DFT results

compound; symmetry; method; average distance from the In site to its 4 nearest neighbors [Å]
GaInN2; Cm; GGA-PBE; 2.158
In5AlP4As2; Cm; GGA-PBEsol; 2.569
RbInBr4; P21/c; GGA-PBEsol; 2.660
In2AlN3; Cm; GGA-PBEsol; 2.139